According to DFT (r2SCAN), Mn8GaGe3 (No. 38) has a mean distance from Ga to its 9 nearest neighbours of 2.633 Å.